Calculated properties

Ta-Rh-Ga compound TaRh$_{2}$Ga (P4/mmm, #123) | SOGGA | density of states N(E) averaged over approximately E$_{F}$ ± 0.2 eV: 0.462 states/eV per atom | mean carrier speed at the Fermi energy: 6.224 10⁵ m/s
Sr$_{2}$Ca$_{2}$Bi$_{2}$S (strontium calcium bismuth sulfide) (I4/mmm, #139), -1.5% uniaxial strain along [001] | PET-MAD-S 1.6 (machine-learned potential) (remark: without LO-TO splitting) | highest optical phonon frequency at Γ: 377 cm-1
Co-Cu compound CoCu$_{5}$ (P4/mmm, #123), on the lattice of CoPt5 | vdW-DF-C09 | density of states N(E) averaged over approximately E$_{F}$ ± 0.2 eV: 0.741 states/eV per atom | DOS spin polarization near E$_{F}$: -54.12 % | highest spin magnetic moment among all atomic sites: 1.811 μB
Au-Al compound Au$_{2}$Al (I4/mcm, #140), on the lattice of Au2In | MS-PBEl (remark: doubtful) | density of states N(E) averaged over approximately E$_{F}$ ± 0.2 eV: 0.321 states/eV per atom
Ir$_{3}$Si (iridium silicide) (I4/mcm, #140) | r2SCAN | density of states N(E) averaged over approximately E$_{F}$ ± 0.4 eV: 0.540 states/eV per atom
Hg$_{3}$Mg$_{2}$SeTe$_{4}$ (R3m, #160) | r²SCANh | volume: 33.3 Å^3/atom
Sc-Mo-Cr compound ScMoCr$_{4}$ (F-43m, #216) | LDA | ΔE$_{f}$: 0.03 eV atom⁻¹
Ba$_{2}$V$_{2}$O$_{7}$ (barium divanadate) (C2/m, #12) | r²SCAN-L | harmonic average of the effective mass of holes over crystal directions: 3.039 m_e
La$_{2}$Ag$_{3}$AuSi$_{4}$ (lanthanum silver gold silicide) (C222, #21) | r2SCAN | avg. distance from Au to its 4 NNs: 2.595 angstrom
Pb$_{3}$Ge$_{5}$ (lead germanide) (Pmm2, #25) | optB88-vdW | density of states N(E) averaged over approximately E$_{F}$ ± 0.4 eV: 0.221 states/eV per atom
Cu-Co compound Cu$_{3}$Co (R-3m, #166) | EAM (force field) | C11: 219.1 GPa | C12: 107.8 GPa | C13: 76.43 GPa | C33: 251.3 GPa | C44: 23.92 GPa
AgHg2ScSe4 (I-42m) | SOGGA | volume: 27.5 Å^3/atom
Ag-Cu-Zn compound AgCuZn$_{2}$ (I4/mmm, #139) | PBEsol | C13: 120.0 GPa | C33: 134.4 GPa | C44: 64.48 GPa | isotropically averaged Drude plasma energy: 9.524 eV | in-plane Drude plasma frequency: 9.392 eV | intraband plasma frequency ω$_{p}$ (E ∥ c): 9.782 eV
Sr$_{2}$HfS$_{4}$ (strontium hafnium sulfide) (I4/mmm, #139) | PBEsol (remark: without LO-TO splitting) | highest optical phonon frequency at Γ: 402 cm-1
Al$_{2}$InNP$_{2}$ (I-4m2, #119) | PBEsol (remark: without LO-TO splitting) | highest optical phonon frequency at Γ: 484 cm-1
TaNbGe (tantalum niobium germanide) (Fmmm, #69), +2% uniaxial strain along [001] | SevenNet-0 (machine-learned potential) | strain energy: 1.846 meV per atom | uniaxial stress (+ tensile, − compressive): 1.658 GPa
B$_{2}$BaS$_{5}$Sr (P1, #1) | r2SCAN (remark: doubtful) | electron effective mass m*: 1.75 m_e
Y-Au-Ga compound Y$_{3}$Au$_{2}$Ga (P4/mmm, #123), +1.5% uniaxial strain along [100], other dimensions held | rMS-RPBEl | calculated band-gap energy: 0.00 eV
V-Zr compound VZr$_{2}$ (P6/mmm, #191) | HSE06 | calculated band-gap energy: 0.00 eV
10H-carborundum (P3m1, #156), +1% biaxial strain in the (10-10) plane, other dimensions held | r2SCAN | min. optical phonon freq. at Γ (imag. as negative): 92.96 cm-1 | one-third of the trace of the high-frequency dielectric tensor: 6.667 | directionally averaged long-wavelength refractive index: 2.582 [measured: unstrained SiC (wurtzite, P63mc): refractive index 2.648 (at 589.5 nm); unstrained SiC (zincblende, F-43m): electronic permittivity 6.48]
TiZr3O8 (I-42m) | r2SCAN (remark: without LO-TO splitting) | highest optical phonon frequency at Γ: 747 cm-1
MoPt2Au (P4/mmm) | PBEsol | density of states N(E) averaged over approximately E$_{F}$ ± 0.2 eV: 0.636 states/eV per atom | mean carrier speed at the Fermi energy: 4.879 10⁵ m/s | Hill-averaged shear modulus G$_{H}$: 86.50 GPa | Hill-averaged Young's modulus: 232.3 GPa | C11: 411.9 GPa | C12: 139.9 GPa
Li-Mg-Zn-Al compound LiMg$_{3}$Zn$_{6}$Al$_{2}$ (R3m, #160) | PBEsol | longitudinal acoustic velocity (polycrystalline average): 4.847 km/s | isotropic aggregate V$_{S}$: 2.533 km/s | θ$_{D}$ from elastic constants: 332.8 K
TiNiSi (titanium nickel silicide) (Pnma, #62), on the lattice of TiPtSi | PBEsol | density of states N(E) averaged over approximately E$_{F}$ ± 0.4 eV: 0.662 states/eV per atom
Al$_{2}$Ga$_{4}$N$_{3}$P$_{3}$ (P3m1, #156) | PBEsol | volume: 15.1 Å^3/atom
Ba-Ca compound Ba$_{5}$Ca (P4/mmm, #123) | AM05 | volume: 52.6 Å^3/atom
Fe3CoNi2 (Pmmm) | AM05 | magnetization M: 1.72 μ_B/atom
As$_{3}$ScSe$_{6}$ (R3m, #160) | LDA | harmonic average of the effective mass of holes over crystal directions: 0.538 m_e
Cd$_{3}$MgSe$_{2}$Te$_{2}$ (P3m1, #156) | PBEsol | θ$_{D}$ from elastic constants: 169.9 K
HfPb2GeO8 (Cmm2) | LDA | ΔE$_{f}$: -2.00 eV atom⁻¹
BaPbTe$_{2}$ (barium lead telluride) (R-3m, #166) | PBEsol | calculated band-gap energy: 1.56 eV
VNO (I41md) | r2SCAN | volumetric mass density: 4.146 g/cm^3 | average nearest-neighbor distance: 1.764 angstrom | lattice parameter a: 3.660 angstrom | lattice constant c: 9.679 angstrom | average distance from the V site to its 5 nearest neighbors: 1.861 angstrom